DFT results

- TiN (100), bare, hydridodimethylaluminium adsorbed on a full inhibitor layer of butanethiol (bound by BuSH → C4H9S* + ½ H2; 5.6 per nm²), less one molecule per cell,, surface cell area 1.78 nm²: r2SCAN+rVV10 (remark: not checked against measurements; the reference layer relaxed to a lower form) E_ads of the molecule (negative = bound) -1.16 eV